{"formula": "Ba3As2O2Se6", "sg": "P-3m1", "xc": "DFT-r2SCAN", "calculated energy gap [eV]": 0.9}
{"formula": "RhCu2", "sg": "P-3m1", "xc": "BLYP", "calculated energy gap [eV]": 0.0}